α-cristobalite SiO2(101) with 4.9 single silanols per nm², band of the Si-O stretch of OH bonded to Si (mixed with the motion of the slab's own bonds; 3 modes per cell) at the reacting site after the step O-HfCl3* + O → O-HfOCl2* + Cl (earlier: HfCl4 binds at O-H and loses Cl as HCl), 1.6 nm² cell; GGA-PBEsol (remark: not checked against measurements; the product may have lower forms); integrated IR absorption intensity per cell, polarised along the surface normal: 13 km/mol